Computed values

1. TcC4H6S4 (C2/m): r2SCAN+rVV10 shifted to the HSE06 gap calculated absorption onset relative to the band gap 0.28 eV, direct absorption onset at α = 10 μm⁻¹ 2.67 eV, α_direct at λ = 589 nm 0.00 per μm, ideal solar conversion efficiency of a 0.5 micron thick PV cell without phonon-assisted absorption 9.5 %
2. cubic AgLi₂Sb (F4̄3m): r2SCAN meta-GGA bulk modulus K 50 GPa
3. PtSnS4 (C2/m): r2SCAN+rVV10 density-of-states mass md* for holes 1.8 m_0, effective density of states in the valence band at 300 K 6.3e+19 cm^-3, energy offset between the first and second valence bands 0.22 eV
4. monoclinic SnTl₂Rb₂Br₆ (C2/m): r2SCAN+rVV10 effective electron mass in the b direction 0.38 m_0, electron effective mass along a direction 13° from the reciprocal axis c* 0.39 m_0, electron effective mass at 13° from the a axis 1.6 m_0